First-principles data

rev-vdW-DF2 gives the band of the symmetric C-H stretch of CH3 bonded to O (the higher in wavenumber of 2 such; one mode per cell) at the reacting site after the step O-H* + O-Hf(OMe)3* → (O)2Hf(OMe)2* + MeOH (earlier: Hf(OMe)4 monomer binds at O-H and loses OMe as MeOH) on amorphous SiO2 with 4.1 OH per nm² (1.5 nm² cell) (remark: not checked against measurements; one small patch, and a learned potential made the glass; the product may have lower forms) an infrared intensity (per cell, field normal to the surface) of 61 km/mol.

HSE06 predicts that Ta on Hf's site next to Y on Hf's site in HfO2 (Pca21) (charge +1, spin 1/2, about C1 symmetry, nucleus: Hf with 7 O at 2.08 to 2.25 Å, 2.11 Å from the atom with the most spin) (remark: the electron may be partly the host's own; the isotropic part lacks core polarization) has an isotropic ¹⁷⁷Hf hyperfine coupling a of -19.1 MHz and an axial ¹⁷⁷Hf hyperfine coupling b (A∥ = a + 2b) of -0.64 MHz.